Computed values

Crystal, Space group, System, Functional, Result
CdI2-type TiCl2, -, "double counting: following, kelvin: 600", PBEsol+DMFT at 600 K, "magnetic ions' share of the states at the poorer edge of the gap by DMFT, taken as 0 if there is no gap or a wide band sets it 94 %"
trigonal Sc2CICl, "P3m1, trigonal", -, r²SCAN+rVV10, net moment 0.00 μB/atom